1. NaRa4 in I4/m: DFT (r2SCAN) density 4.50 g/cm³, cohesive energy 1.35 eV/atom
2. rock-salt LaN in Fm-3m, #225: r2SCAN+rVV10 density 6.86 g/cm³, cohesive energy 6.10 eV/atom [expt.: density = 6.85 g/cm³ (cubic, theoretical density), cohesive energy = 289 kcal/mol (six-coordinate structure)]
3. Ca2Pd8B2H in Cmmm, #65: r2SCAN+rVV10 density 8.19 g/cm³, energy above competing phases 48 meV/atom, cohesive energy 4.74 eV/atom, states at Fermi level 0.25 per eV per atom
4. CuSn3S8 in P-3m1, #164: DFT (PBEsol) density 4.70 g/cm³, states at Fermi level 0.69 per eV per atom
5. Pb2CrS2Br2 in I4/mmm, #139: r2SCAN+rVV10 density 6.44 g/cm³, energy above competing phases 101 meV/atom, cohesive energy 3.55 eV/atom
6. CsMoReO7 in R3, #146: DFT (r2SCAN) density 4.46 g/cm³, energy above competing phases 99 meV/atom, cohesive energy 5.34 eV/atom
7. ScBr3 in P6_3/mcm, #193: r2SCAN+rVV10 density 3.79 g/cm³, energy above competing phases 61 meV/atom, cohesive energy 4.06 eV/atom [expt.: ScBr3 (FeCl3 type, R-3): density = 3.93 g/cm³ (298 K); ScBr3 (R-3): cohesive energy = 3.68 eV per atom (heats of formation)]
8. As2PTe3I3 in P31m, #157: optB86b-vdW density 5.62 g/cm³, energy above competing phases 30 meV/atom
9. Zr6CuTe2 in P-62m, #189: DFT (r2SCAN) density 7.43 g/cm³, energy above competing phases -47 meV/atom, cohesive energy 5.32 eV/atom, states at Fermi level 0.47 per eV per atom
10. AlICl6 in P2_1, #4: r2SCAN+D4 density 2.61 g/cm³, energy above competing phases 4 meV/atom [expt.: AlICl6 (monoclinic): density = 2.64 g/cm³ (single crystal, X-ray density, single-crystal X-ray diffraction)]
11. H2Si2O in Pmmn: r2SCAN+rVV10 density 1.61 g/cm³, energy above competing phases 234 meV/atom, cohesive energy 4.12 eV/atom [expt.: H2Si2O (phase not stated): density = 1.32 g/cm³ (293 K)]
12. CsNaRhH5 in Pmm2, #25: DFT (r2SCAN) density 3.63 g/cm³, energy above competing phases 73 meV/atom, cohesive energy 2.66 eV/atom
13. LiBe3AlS5 in P1: DFT (r2SCAN) density 2.26 g/cm³, cohesive energy 4.41 eV/atom
14. HfBeB in P-6m2, #187: DFT (r2SCAN) density 9.76 g/cm³, cohesive energy 6.11 eV/atom, states at Fermi level 0.30 per eV per atom
15. YMg in Fd-3m, #227: DFT (r2SCAN) density 3.36 g/cm³, energy above competing phases 220 meV/atom, cohesive energy 2.81 eV/atom, states at Fermi level 0.99 per eV per atom
16. ScTa4C5 in I4/m, #87: DFT (r2SCAN) density 12.24 g/cm³, energy above competing phases 1 meV/atom, cohesive energy 8.18 eV/atom, states at Fermi level 0.24 per eV per atom
17. Sn4O7 in Pm, #6, spin-unpolarized: r2SCAN+rVV10 density 6.82 g/cm³, cohesive energy 4.81 eV/atom, states at Fermi level 0.008 per eV per atom
18. La2MgBe2Si4 in Cmmm, #65: DFT (PBEsol) density 3.94 g/cm³, states at Fermi level 0.31 per eV per atom
19. PdAu2 in Immm: DFT (r2SCAN) density 16.69 g/cm³, energy above competing phases 2 meV/atom, cohesive energy 3.75 eV/atom, states at Fermi level 0.30 per eV per atom
20. Rb3Au3Sb2 in R-3m, #166: DFT (r2SCAN) density 6.73 g/cm³, cohesive energy 2.75 eV/atom
21. Li8GeO6 in Cm: DFT (r2SCAN) density 2.63 g/cm³, energy above competing phases 43 meV/atom, cohesive energy 4.28 eV/atom
22. NaNbN2 in P6_3/mmc, #194: r2SCAN+rVV10 density 5.04 g/cm³, cohesive energy 5.40 eV/atom
23. Li2Si6O13 in C2, #5: r2SCAN+rVV10 density 2.40 g/cm³, cohesive energy 6.23 eV/atom
24. orthorhombic CaMoO3: DFT (r2SCAN) density 5.16 g/cm³, energy above competing phases 35 meV/atom, cohesive energy 5.86 eV/atom, states at Fermi level 0.26 per eV per atom [expt.: density = 5.171 g/cm³ (perovskite type, X-ray cell volume)]
25. ordered Na0.5Li1.5Bi in P6_3/mmc, #194: DFT (r2SCAN) density 5.48 g/cm³, energy above competing phases 47 meV/atom, cohesive energy 2.23 eV/atom, states at Fermi level 0.20 per eV per atom
26. NaScAs2O7 in C2, #5, spin-unpolarized: DFT (r2SCAN) density 3.81 g/cm³, cohesive energy 4.91 eV/atom
27. CsPdTlSb2 in Cmcm: r2SCAN+rVV10 density 6.83 g/cm³, energy above competing phases 37 meV/atom, cohesive energy 3.02 eV/atom
28. LiPd3Al6 in P-3m1, #164: DFT (r2SCAN) density 5.10 g/cm³, energy above competing phases 14 meV/atom, cohesive energy 4.20 eV/atom, states at Fermi level 0.29 per eV per atom
29. BaGaSiH in P-3m1, #164: r2SCAN+D3 density 4.78 g/cm³, energy above competing phases 12 meV/atom
30. ordered In0.5Al0.5Te in I4/mcm, #140: HSE06+D3 density 5.86 g/cm³
31. K2Pb2O3 in I2_13, #199: r2SCAN+rVV10 density 6.17 g/cm³, energy above competing phases -56 meV/atom, cohesive energy 3.82 eV/atom [expt.: density = 5.98 g/cm³ (cubic)]
32. TiOF2 in P4mm, #99: rev-vdW-DF2 density 2.92 g/cm³ [expt.: TiOF2 (cubic, Pm-3m): density = 3.09 g/cm³ (X-ray diffraction)]